Calculated properties

4H-CSi (#186), B-C pair (B_Si–C_i), 4H polytype, charge -1, Cs symmetry by RPBE at r²SCAN's lattice => shortest B–C bond length at the defect 1.490 Å